Calculations on the second intermediate species formed as HBr splits the gallium–antimony bond of GaCl2(H2O)-SbH2 (a cluster mimicking GaSb) in aqueous solution (3 further explicit waters, etchant at 1 mol/L, its parts already together, a path on which the metal first binds the new group; at this point: with the bond whole and a new group other than water on the metal) with ωB97M-V/SMD//B3LYP-D4 yield a Ga-Sb Wiberg bond order (bond to the leaving group) of 0.79, an intrinsic atomic orbital charge on the central Ga of 0.55 e, an intrinsic atomic orbital charge on the leaving Sb of 0.75 e and a Ga-Br Wiberg bond order (new bond) of 0.88. Calculations on the second transition state in the aqueous oxidation of the Ga-Sb bond of Ga(OH)2(H2O)-SbH2 (a cluster model of GaSb) by H2O2 (3 further explicit waters, etchant at 1 mol/L, multistep oxidation; at this point: Ga-O forms, Sb-O forms, Ga-Sb breaks and O-O breaks) with ωB97M-V/SMD//B3LYP-D4 (remark: probably too high, as this functional overestimates saddles with a long O-O bond) yield a Ga-Sb Wiberg bond order (bond to the leaving group) of 0.75, an intrinsic atomic orbital charge on the central Ga of 1.05 e, an intrinsic atomic orbital charge on the leaving Sb of 0.23 e and a Ga-O Wiberg bond order (forming bond) of 0.04. Calculations on the second transition state in the aqueous cleavage of the Ga-Sb bond of Ga(OH)2(H2O)-SbH2 (a cluster model of GaSb) by HBr (3 further explicit waters, etchant at 1 mol/L, its parts already together, direct path with no adduct; at this point: Ga-Br forms and Ga-Sb breaks) with ωB97M-V/SMD//B3LYP-D4 yield a Ga-Sb Wiberg bond order (bond to the leaving group) of 0.71, an intrinsic atomic orbital charge on the central Ga of 0.99 e, an intrinsic atomic orbital charge on the leaving Sb of 0.69 e and a Ga-Br Wiberg bond order (forming bond) of 0.48. With ωB97M-V/SMD//B3LYP-D4, we obtain for the first intermediate of Ga–Sb bond scission in GaCl2(H2O)-SbH2 (GaSb cluster model) by HF in water (3 further explicit waters, etchant at 1 mol/L, a path on which the metal first binds the new group; at this point: with the bond whole and a new group other than water on the metal) a Ga-Sb Wiberg bond order (bond to the leaving group) of 0.98, an intrinsic atomic orbital charge on the central Ga of 0.68 e, an intrinsic atomic orbital charge on the leaving Sb of 0.16 e and a Ga-F Wiberg bond order (new bond) of 0.45. Calculations on transition state 2 of the aqueous-phase GaCl2(H2O)-SbH2 + HCl reaction (Ga–Sb scission, cluster model of GaSb) (3 further explicit waters, etchant at 1 mol/L, its parts already together, a path on which the metal first binds the new group; at this point: H transfer) with ωB97M-V/SMD//B3LYP-D4 yield a Ga-Sb Wiberg bond order (bond to the leaving group) of 0.85, an intrinsic atomic orbital charge on the central Ga of 0.59 e and an intrinsic atomic orbital charge on the leaving Sb of 0.54 e. With ωB97M-V/SMD//B3LYP-D4, we obtain for the first TS of the aqueous Ga(OH)2(H2O)-SbH2 + HF reaction (Ga-Sb bond breaking, cluster model of GaSb) (3 further explicit waters, etchant at 1 mol/L, a path on which the metal first binds the new group; at this point: Ga-F forms, Ga-O breaks and 3 H transfers) a Ga-Sb Wiberg bond order (bond to the leaving group) of 0.97, an intrinsic atomic orbital charge on the central Ga of 0.96 e, an intrinsic atomic orbital charge on the leaving Sb of 0.12 e and a Ga-F Wiberg bond order (forming bond) of 0.22.